crystal; symmetry; case; functional; remark; result
MgZrSn; -; thin film exposing the (001) face, about 8 Å thick (on the ordered crystal's own axes), with Pb for the outermost Sn; HSE06; -; work function φ 4.21 eV
monoclinic InGaAl₂N₄; Pm, No. 6; neutral missing nitrogen atom (site 1 of 8), 32-atom cell, from the pure elements; HSE06; doubtful: it includes the strain energy of another functional's geometry; formation enthalpy 4.75 eV
tetragonal Zr₄CoPt(101) surface; P4/mcc, No. 124; 6.2 Å film; EAM (force field); -; surface energy 1.71 J/m2
rhombohedral PdAu₂Zn₂(101̄1) surface; R3̄m, No. 166; 10.8 Å film; HSE06; -; DOS within ~0.2 eV of E_F 0.152 states/eV per atom
La4Cu2O; I4/mmm; neutral La vacancy (next to 1 Cu and 1 O), 35-atom cell; GGA-PBEsol; -; DOS within ~0.4 eV of E_F 0.856 states/eV per atom
trigonal HfTi₉Ge₆; P312, No. 149; neutral missing titanium atom (site 4 of 4), 32-atom cell; r²SCAN; -; "average nearest-neighbor outward relaxation at the defect site -0.059 Å; maximum host-atom displacement 0.088 Å"
tetragonal Hf₂NbAg(110) surface; P4/mmm, No. 123; 9.5 Å film; r2SCAN+D3(BJ)+SOC; -; DOS within ~0.2 eV of E_F 1.042 states/eV per atom
tetragonal HfPd₄Zn₅(101) surface; P4/mmm, No. 123; 6.0 Å film; r2SCAN+SOC; -; work function φ 4.28 eV
La3Pt2Si4; C2/m; -; r²SCAN; -; "a-axis lattice constant 11.47 Å; cell parameter along the b axis 4.177 Å; length of lattice vector c 8.463 Å; mass per unit volume 7.609 g/cm3; average nearest-neighbor distance ⟨d_NN⟩ 2.673 Å; ∠(a, c) of the conventional cell 98.48 degrees"
cubic SrCaSn(110) surface; F4̄3m, No. 216; 13.6 Å film; r²SCAN; -; calculated bandgap 0.58 eV
K2P3; Fddd; neutral P vacancy (site 1 of 2), 40-atom cell, K-rich; r²SCAN; -; formation enthalpy 0.43 eV
rhombohedral In₃Te; R3̄m, No. 166; neutral hydrogen interstitial defect, 28-atom cell; HSE06; -; DOS within ~0.4 eV of E_F 0.347 states/eV per atom